First-principles data

AuPd6Zn2 (space group P4_2/mnm)
functional: DFT-r2SCAN
mean Bader charge (Pd): -0.15 e
mean Bader charge (Au): -0.30 e
mean Bader charge (Zn): 0.60 e

Pr12Re5C15 (space group P-62m)
functional: DFT-r2SCAN
mean Bader charge (Pr): 1.65 e
mean Bader charge (Re): 0.31 e
mean Bader charge (C): -1.42 e

LaY15Sc4 (space group P4/mmm)
functional: DFT-r2SCAN
mean Bader charge (La): -0.15 e
mean Bader charge (Y): 0.21 e
mean Bader charge (Sc): -0.62 e

Y5ZrRu6 (space group Immm)
functional: DFT-r2SCAN
mean Bader charge (Y): 1.50 e
mean Bader charge (Zr): 1.49 e
mean Bader charge (Ru): -1.50 e

CsGeI2Br (space group Cm)
functional: r2SCAN+rVV10
mean Bader charge (Cs): 0.86 e
mean Bader charge (Ge): 0.80 e
mean Bader charge (I): -0.53 e
mean Bader charge (Br): -0.60 e

C32H24N6O2 (space group P-1)
functional: r2SCAN+rVV10
mean Bader charge (C): 0.26 e
mean Bader charge (H): 0.07 e
mean Bader charge (O): -1.16 e
mean Bader charge (N): -1.29 e

Cr3CsF9 (space group P6/mmm)
functional: r2SCAN+U
mean Bader charge (Cs): 0.95 e
mean Bader charge (Cr): 1.96 e
mean Bader charge (F): -0.76 e

ordered Ba0.8Sr0.2H2 (space group R-3m)
functional: DFT-r2SCAN
mean Bader charge (Ba): 1.47 e
mean Bader charge (Sr): 1.55 e
mean Bader charge (H): -0.74 e

Cu3Sb4Sc3 (space group I-43d)
functional: DFT-r2SCAN
mean Bader charge (Sc): 1.59 e
mean Bader charge (Cu): -0.57 e
mean Bader charge (Sb): -0.77 e

Si5V6 (space group Ibam)
functional: DFT-r2SCAN
mean Bader charge (V): 0.85 e
mean Bader charge (Si): -1.02 e

Cu8S8Sn (space group P-4m2)
functional: DFT-r2SCAN
mean Bader charge (Cu): 0.59 e
mean Bader charge (Sn): 1.52 e
mean Bader charge (S): -0.79 e

Heusler Au2InSc
functional: DFT-r2SCAN
mean Bader charge (Sc): 1.65 e
mean Bader charge (Au): -1.10 e
mean Bader charge (In): 0.54 e

Ca4PdAg2 (space group R-3m)
functional: DFT-r2SCAN
mean Bader charge (Ca): 1.29 e
mean Bader charge (Pd): -1.65 e
mean Bader charge (Ag): -1.76 e

Bi2NaO11Sb3 (space group Pn-3)
functional: DFT-r2SCAN
mean Bader charge (Na): 0.89 e
mean Bader charge (Bi): 1.99 e
mean Bader charge (Sb): 3.08 e
mean Bader charge (O): -1.28 e

C5H4CuN3O (space group Pnma)
functional: r2SCAN+rVV10
mean Bader charge (Cu): 0.83 e
mean Bader charge (C): 0.81 e
mean Bader charge (O): -1.26 e
mean Bader charge (N): -1.36 e
mean Bader charge (H): 0.11 e

Ag3O12Rh4Sr (space group Im-3)
functional: DFT-r2SCAN
mean Bader charge (Ag): 1.18 e
mean Bader charge (Sr): 1.64 e
mean Bader charge (Rh): 1.54 e
mean Bader charge (O): -0.95 e

SrCa5 (space group Pmmn)
functional: DFT-r2SCAN
mean Bader charge (Sr): 0.83 e
mean Bader charge (Ca): -0.15 e

Y2Au3Zn (space group Fmmm)
functional: DFT-r2SCAN
mean Bader charge (Y): 1.79 e
mean Bader charge (Au): -1.17 e
mean Bader charge (Zn): -0.05 e

PtRhZnZr (space group I-4m2)
functional: DFT-r2SCAN
mean Bader charge (Zr): 1.78 e
mean Bader charge (Rh): -0.78 e
mean Bader charge (Pt): -1.27 e
mean Bader charge (Zn): 0.27 e

Ca5Sn3Br16 (space group Cm)
functional: r2SCAN+rVV10
mean Bader charge (Ca): 1.56 e
mean Bader charge (Sn): 1.19 e
mean Bader charge (Br): -0.71 e

Sr2NiZn3 (space group Pmm2)
functional: DFT-r2SCAN
mean Bader charge (Sr): 1.33 e
mean Bader charge (Ni): -0.88 e
mean Bader charge (Zn): -0.60 e

Mn2Se6Tl3U (space group C2/m)
functional: r2SCAN+rVV10
mean Bader charge (Tl): 0.54 e
mean Bader charge (Mn): 1.18 e
mean Bader charge (U): 1.98 e
mean Bader charge (Se): -1.00 e

AgNiPd2Sc4 (space group R-3m)
functional: DFT-r2SCAN
mean Bader charge (Sc): 1.56 e
mean Bader charge (Ni): -1.48 e
mean Bader charge (Pd): -1.76 e
mean Bader charge (Ag): -1.23 e

AcBi2Na3S6 (space group C2/m)
functional: r2SCAN+rVV10
mean Bader charge (Na): 0.86 e
mean Bader charge (Bi): 1.36 e
mean Bader charge (Ac): 2.05 e
mean Bader charge (S): -1.23 e

(VO)2(SeO3)2·5H2O (space group C2/c)
functional: r2SCAN+U+rVV10
mean Bader charge (V): 2.19 e
mean Bader charge (H): 0.65 e
mean Bader charge (Se): 2.11 e
mean Bader charge (O): -1.16 e

AlTiV4 (space group Cmmm)
functional: DFT-r2SCAN
mean Bader charge (Ti): 0.92 e
mean Bader charge (V): -0.10 e
mean Bader charge (Al): -0.51 e

Cu2MgSiSeS3 (space group Cm)
functional: DFT-r2SCAN
mean Bader charge (Cu): 0.50 e
mean Bader charge (Mg): 1.67 e
mean Bader charge (Si): 2.53 e
mean Bader charge (Se): -1.18 e
mean Bader charge (S): -1.34 e

CuS4Sn2 (space group Fd-3m)
functional: DFT-r2SCAN
mean Bader charge (Cu): 0.61 e
mean Bader charge (Sn): 1.48 e
mean Bader charge (S): -0.89 e

BHf2Te (space group R-3m)
functional: DFT-r2SCAN
mean Bader charge (Hf): 1.68 e
mean Bader charge (B): -2.22 e
mean Bader charge (Te): -1.14 e

Ce2PbRb3S6 (space group C2/m)
functional: r2SCAN+rVV10
mean Bader charge (Rb): 0.80 e
mean Bader charge (Pb): 1.05 e
mean Bader charge (Ce): 1.96 e
mean Bader charge (S): -1.23 e

C2In2Ta3Ti (space group P3m1)
functional: DFT-r2SCAN
mean Bader charge (Ti): 1.48 e
mean Bader charge (Ta): 1.24 e
mean Bader charge (In): -0.56 e
mean Bader charge (C): -2.04 e

CeYH2Br4 (space group P-6m2)
functional: r2SCAN+rVV10
mean Bader charge (Ce): 1.86 e
mean Bader charge (Y): 2.03 e
mean Bader charge (H): -0.62 e
mean Bader charge (Br): -0.66 e